- KGdPdO3 [C2/m], neutral missing Gd atom, 36 atoms per supercell, pure elements as reference: DFT (r2SCAN) (remark: doubtful: it includes the strain energy of another functional's geometry) E_form 10.71 eV
- Pb7SnS8 [P4/mmm], neutral missing Pb atom (site 1 of 4), 32 atoms per supercell, pure elements as reference: BEEF-vdW (remark: doubtful: a reported test of magnetic order or of stability may not show what is said of it) E_form 2.49 eV